Relaxed structures from a DFT study of Be on Ga's site next to Sn on Ga's site in Ga2O3 (C2/m)

They can include metastable forms and reference structures, such as a clean host or a free molecule. Learned potentials proposed many of the starting structures, and made any amorphous part.

A periodic cell (BeGa66O102Sn), relaxed in r2SCAN:
170
Lattice="-3.3555 -4.5596 -11.2827 -1.3864 -12.1589 5.6413 -10.8701 6.0794 -5.6413" pbc="T T T"
Ga -13.531 1.505 -15.271
O -13.043 -4.568 -13.48
O -13.054 -1.533 -13.49
O -13.067 1.486 -13.497
Ga -10.19 -3.017 -12.93
Ga -10.182 0.05 -12.942
O -9.191 -4.545 -12.672
O -9.196 -1.489 -12.663
Ga -13.391 -6.081 -12.314
Ga -13.391 -3.05 -12.324
Ga -13.412 -0.028 -12.33
O -5.391 -4.559 -11.656
O -11.518 -6.074 -11.598
O -11.522 -3.029 -11.63
O -11.522 0.008 -11.64
O -13.564 -7.587 -10.914
O -7.447 -6.078 -10.926
O -13.565 -4.569 -10.915
O -7.449 -3.036 -10.93
O -13.577 -1.523 -10.922
Ga -5.568 -3.048 -10.251
Ga -11.685 -10.615 -10.23
Ga -5.562 -6.087 -10.239
Ga -11.681 -1.542 -10.231
Ga -11.677 1.508 -10.234
Ga -11.693 -7.551 -10.132
Ga -11.69 -4.607 -10.132
O -9.765 -7.597 -9.921
O -3.654 -6.09 -9.915
O -9.763 -4.561 -9.922
O -9.771 -1.527 -9.907
O -9.771 1.511 -9.901
Ga -8.783 -9.113 -9.622
Ga -8.783 -6.079 -9.605
Ga -8.781 -3.046 -9.616
Ga -8.784 -0.01 -9.613
O -12.031 -12.142 -9.076
O -12.036 -9.109 -9.06
O -5.904 -7.61 -9.082
O -5.908 -4.563 -9.086
O -12.035 -3.048 -9.061
O -5.917 -1.523 -9.091
O -12.033 -0.014 -9.079
O -12.023 3.04 -9.09
O -11.974 -6.078 -8.926
O -8.251 -6.076 -7.855
O -8.323 -12.145 -7.846
O -8.329 -9.1 -7.847
O -8.324 -3.054 -7.841
O -8.32 -0.014 -7.837
Be -11.42 -6.078 -7.361
Ga -5.44 -10.646 -7.309
Ga -11.54 -9.003 -7.291
Ga -5.455 -7.613 -7.302
Ga -5.464 -4.576 -7.305
Ga -11.539 -3.153 -7.292
Ga -5.479 -1.547 -7.316
Ga -11.566 -0.047 -7.305
Ga -11.569 3.022 -7.311
O -4.444 -12.164 -7.001
O -10.588 -10.579 -7.013
O -4.442 -9.129 -7.015
O -10.609 -7.453 -7.042
O -4.457 -6.091 -7.019
O -10.607 -4.702 -7.04
O -4.457 -3.051 -7.024
O -10.589 -1.577 -7.008
O -10.586 1.493 -7.017
O -10.578 4.549 -7.021
Ga -8.675 -13.665 -6.688
Ga -8.681 -10.618 -6.695
Ga -8.722 -7.568 -6.706
Ga -8.72 -4.586 -6.7
Ga -2.544 -3.114 -6.688
Ga -8.683 -1.538 -6.682
Ga -8.679 1.508 -6.676
O -6.776 -13.672 -6.007
O -6.78 -10.639 -6.006
O -12.909 -9.108 -6.007
O -6.79 -7.602 -6.002
O -12.794 -6.079 -6.044
O -6.787 -4.553 -5.996
O -6.785 -1.522 -5.995
O -6.783 1.517 -5.994
O -8.84 -12.154 -5.284
O -8.843 -9.113 -5.291
O -8.819 -6.076 -5.281
O -2.707 -4.566 -5.282
O -8.838 -3.04 -5.282
O -2.705 -1.54 -5.279
O -8.835 -0.004 -5.275
O -8.837 3.037 -5.278
Ga -6.96 -12.152 -4.607
Ga -6.962 -9.096 -4.617
Ga -13.005 -7.606 -4.615
Ga -6.949 -6.07 -4.603
Ga -6.951 -3.044 -4.595
Ga -6.947 0.001 -4.584
Ga -6.95 3.053 -4.587
O -5.049 -15.22 -4.287
O -5.052 -9.093 -4.283
O -11.129 -7.616 -4.251
O -5.039 -6.067 -4.27
O -5.033 -3.035 -4.275
O -11.159 -1.52 -4.251
O -5.019 0.004 -4.294
O -11.162 1.512 -4.264
O -5.045 -12.156 -4.241
O -11.128 -4.548 -4.248
Ga -4.07 -13.7 -4.046
Ga -4.072 -10.612 -4.045
Ga -10.151 -9.139 -3.966
Ga -4.047 -7.583 -3.986
Ga -10.154 -6.083 -3.991
Ga -4.046 -4.553 -3.977
Ga -10.147 -3.028 -3.961
Ga -4.053 -1.521 -3.962
Ga -10.167 -0.001 -3.968
Ga -10.175 3.033 -3.977
O -7.306 -10.626 -3.451
O -7.303 -7.59 -3.436
O -7.297 -4.554 -3.429
O -7.287 -1.517 -3.426
O -7.282 1.527 -3.432
O -3.595 -13.768 -2.264
O -3.593 -10.55 -2.264
O -9.694 -9.136 -2.192
O -3.58 -7.566 -2.213
O -9.702 -6.085 -2.208
O -3.569 -4.543 -2.208
O -9.68 -3.034 -2.19
O -3.567 -1.511 -2.204
O -3.573 1.529 -2.203
Ga -6.868 -10.611 -1.677
Ga -6.836 -7.584 -1.664
Ga -6.839 -4.547 -1.651
Ga -6.84 -1.508 -1.637
O -5.877 -12.158 -1.409
O -5.841 -9.112 -1.38
O -5.836 -6.068 -1.376
O -11.954 -4.561 -1.377
O -5.835 -3.029 -1.381
Sn -3.853 -12.159 -1.07
Ga -3.929 -9.048 -1.046
Ga -10.052 -7.602 -1.049
Ga -3.927 -6.052 -1.048
Ga -10.032 -4.564 -1.046
Ga -3.929 -3.029 -1.041
Ga -3.93 0.005 -1.042
O -2.037 -9.132 -0.365
O -8.167 -7.601 -0.357
O -2.035 -6.089 -0.358
O -2.035 -3.044 -0.363
O -8.168 -4.565 -0.347
O -4.091 -10.619 0.362
O -4.092 -7.596 0.358
O -10.222 -6.079 0.36
O -4.089 -4.56 0.355
Ga -2.132 -10.643 1.024
Ga -2.193 -7.603 1.043
Ga -2.198 -4.565 1.043
O -6.418 -9.112 1.367
O -6.417 -6.073 1.37
Ga -5.44 -10.628 1.679
Ga -5.431 -7.59 1.664
O -2.526 -12.161 2.179
O -2.542 -9.13 2.193
O -2.556 -6.087 2.203
Ga -2.079 -12.163 3.965
Ga -2.083 -9.124 3.968
